{"compound": "GaAl3P4", "space_group": "P-43m", "system": "Co_Al defect, an ordered alloy", "method": "r2SCAN with HSE06 band edges", "remark": "less sure for a partly filled d or f shell; this method missed its lab check", "transition level above valence band (+1/0) [eV]": 0.43, "transition level below conduction band (+1/0) [eV]": 1.87, "transition level above valence band (0/-1) [eV]": 0.72, "transition level below conduction band (0/-1) [eV]": 1.58}